Task: estimate the rev-vdW-DF2 result for the reaction CHCCHO* → CHCCO* + H* on Rh(100).
Answer: transition-state C–H bond length for the bond being broken 1.27 Å, ν<sub>imag</sub> of the transition state (magnitude, slab frozen) 310 cm^-1, net QTAIM charge on the adsorbate in the transition state -0.46 e and ZPE correction to the forward barrier -0.13 eV

Task: estimate the r2SCAN ΔSCF on r2SCAN+rVV10 geometries result for a C atom (in C5H7O2, which has no bond to the surface; bonded to H and 2 C) of reacted acetylacetone (enol) (split into C5H7O2 (with no bond to the surface) and H (on N)) on (10-10) surface of GaN with one NH<sub>2</sub> group bound to each outermost gallium atom and one hydrogen atom to each outermost nitrogen atom (θ = 1.01 nm⁻²) (remark: its lab check passed, but had no case like this; other products may be lower).
Answer: C 1s BE (vs. E<sub>vac</sub> of the adsorbate-free surface, one-point calibration to experiment) 288.05 eV